Mo3W5 (Pmm2) was studied in PET-OMAD-S (machine-learned potential), where its enthalpy of formation equals 0.10 eV/atom. Na2LiAu3C6 (R32) was studied in LDA, where its enthalpy of formation equals 0.54 eV/atom. ordered In0.25Ga0.75Sb0.25As0.75 (Amm2) was studied in PBEsol, where its enthalpy of formation equals -0.22 eV/atom. Within r²SCAN, Si5C (P3m1) is found to have an enthalpy of formation of 0.27 eV/atom. YCu5Sb (P4/mmm) was studied in PBEsol, where its enthalpy of formation equals 0.17 eV/atom. Within rev-vdW-DF2, LiCNS (R3m) is found to have an enthalpy of formation of -0.42 eV/atom. Tl2GeCl5Br (I4mm) was studied in PBEsol, where its enthalpy of formation equals -0.95 eV/atom. Within PET-OMAD-S (machine-learned potential), PdAg (Fd-3m) is found to have an enthalpy of formation of -0.04 eV/atom. Within HSE06, Mo2C (P-31m) is found to have an enthalpy of formation of -0.13 eV/atom. Measurements on Mo2C (β, hexagonal, P63/mmc) find a formation enthalpy of -46 kJ/mol (298 K). VPtNi (P-6m2) was studied in optB86b-vdW, where its enthalpy of formation equals -0.36 eV/atom. Within mBEEF, HgSnAs2 (I-42d) is found to have an enthalpy of formation of -0.07 eV/atom. Pd5In (R32) was studied in HSE06, where its enthalpy of formation equals -0.44 eV/atom. Within MACE-MPA-0 (machine-learned potential), HfNb2Au9 (P-3m1) is found to have an enthalpy of formation of 0.05 eV/atom. Within PBEsol, CuHg2GaTe4 (I-42m) is found to have an enthalpy of formation of -0.18 eV/atom. InGa2Al3P6 (Pmm2) was studied in PBEsol, where its enthalpy of formation equals -0.45 eV/atom. ZrHf2Se4Te2 (P3m1) was studied in r2SCAN+rVV10+SOC, where its enthalpy of formation equals -1.36 eV/atom.